* BiSnSe in P3m1, 119Sn Mössbauer spectrum: r2SCAN+rVV10 mean isomer shift δ with respect to CaSnO$_3$ or SnO$_2$ 3.41 mm/s
* orthorhombic Cs$_2$MgSn$_3$Se$_8$ in No. 19, recoil-free γ-ray resonance absorption by tin-119: r2SCAN+rVV10 mean isomer shift δ with respect to CaSnO$_3$ or SnO$_2$ 1.57 mm/s
* monoclinic Sc$_4$Ru$_2$Sn$_5$ in No. 10, recoil-free γ-ray resonance absorption by tin-119: DFT (r2SCAN) mean isomer shift δ with respect to CaSnO$_3$ or SnO$_2$ 2.10 mm/s
* monoclinic Ba$_3$Sn$_2$P$_4$ in No. 14, recoil-free γ-ray resonance absorption by tin-119: r2SCAN+rVV10 mean isomer shift δ with respect to CaSnO$_3$ or SnO$_2$ 1.74 mm/s
* tetragonal Sr$_2$MgZn$_4$Sn$_3$ in No. 115, recoil-free γ-ray resonance absorption by tin-119: DFT (r2SCAN) mean isomer shift δ with respect to CaSnO$_3$ or SnO$_2$ 1.80 mm/s
* tetragonal La$_2$Rh$_4$Sn$_3$Bi in No. 115, recoil-free γ-ray resonance absorption by tin-119: DFT (r2SCAN) mean isomer shift δ with respect to CaSnO$_3$ or SnO$_2$ 1.70 mm/s
* orthorhombic Sr$_6$Al$_2$Sn in No. 71, recoil-free γ-ray resonance absorption by tin-119: DFT (r2SCAN) mean isomer shift δ with respect to CaSnO$_3$ or SnO$_2$ 2.00 mm/s
* tetragonal Ba$_2$ScZn$_3$Sn$_4$ in No. 115, recoil-free γ-ray resonance absorption by tin-119: DFT (r2SCAN) mean isomer shift δ with respect to CaSnO$_3$ or SnO$_2$ 2.06 mm/s
* monoclinic ZnSn$_3$(P$_2$O$_7$)$_2$ in No. 14, recoil-free γ-ray resonance absorption by tin-119: DFT (r2SCAN) mean isomer shift δ with respect to CaSnO$_3$ or SnO$_2$ 3.45 mm/s
* BiSn4TeSe2 in P2/m, 119Sn Mössbauer spectrum: r2SCAN+rVV10 mean isomer shift δ with respect to CaSnO$_3$ or SnO$_2$ 3.26 mm/s
* HfMn6GaSn5 in P-6m2, 119Sn Mössbauer spectrum: DFT (r2SCAN) mean isomer shift δ with respect to CaSnO$_3$ or SnO$_2$ 1.89 mm/s
* AgSn2(PO4)3 in R-3, 119Sn Mössbauer spectrum: DFT (r2SCAN) mean isomer shift δ with respect to CaSnO$_3$ or SnO$_2$ -0.31 mm/s